gallium arsenide (GaAs) in I-4m2, #119, V_Ga^{0}, in-plane strain: -2% biaxial, plane: (001), cell size: 32 atoms, μ_As at the As-rich limit by PET-OMat-S (machine-learned potential) → defect formation enthalpy ΔHf 2.12 eV
Ge2SiN4 in Cc, #9, Ge_Si^{0}, 28-atom supercell, referenced to the pure elements by MACE-MPA-0 (machine-learned potential) → defect formation enthalpy ΔHf 2.25 eV
alpha-tin in Fd-3m, #227, F_i^{0}, 32-atom supercell, referenced to the pure elements by vdW-DF2 (remark: doubtful) → defect formation enthalpy ΔHf -2.84 eV
TaMoS3Se in P3m1, neutral Mo vacancy, 24-atom cell, from the pure elements by PET-OMAD-S (machine-learned potential) (remark: doubtful: it includes the strain energy of another functional's geometry) → defect formation enthalpy ΔHf 5.57 eV
ZrSeTe in P3m1, #156, Se_i^{0}, 27-atom supercell, referenced to the pure elements by MACE-MPA-0 (machine-learned potential) (remark: doubtful: it includes the strain energy of another functional's geometry) → defect formation enthalpy ΔHf 1.86 eV
barium tantalum titanium oxide (Ba3TaTi2O9) in P-3m1, #164, V_O^{0} (next to 1 Ta and 1 Ti), 30-atom supercell, referenced to the pure elements by r2SCAN → defect formation enthalpy ΔHf 6.71 eV
PbSi5C6 in P3m1, neutral O interstitial, 36-atom cell, from the pure elements by LDA (remark: doubtful: it includes the strain energy of another functional's geometry) → defect formation enthalpy ΔHf -0.66 eV
potassium palladium hydride (K2PdH4) in I4/mmm, #139, V_Pd^{0}, 35-atom supercell, referenced to the pure elements by PBE (remark: doubtful: it includes the strain energy of another functional's geometry) → defect formation enthalpy ΔHf 0.95 eV
H4CdZnO4 in P2/m, #10, V_H^{0} (site 2 of 2), 30-atom supercell, referenced to the pure elements by rev-vdW-DF2 → defect formation enthalpy ΔHf 2.36 eV
TiHfCN in P4/mmm, neutral H interstitial, 32-atom cell, from the pure elements by PBEsol → defect formation enthalpy ΔHf 1.33 eV
rock-salt scandium nitride, V_Sc^{0}, N-rich limit, 32-atom supercell by r2SCAN → defect formation enthalpy ΔHf 5.71 eV
ordered CdS0.75Se0.25 in Pmm2, #25, V_Se^{0}, 32-atom supercell, referenced to the pure elements by LDA (remark: doubtful: it includes the strain energy of another functional's geometry) → defect formation enthalpy ΔHf 2.98 eV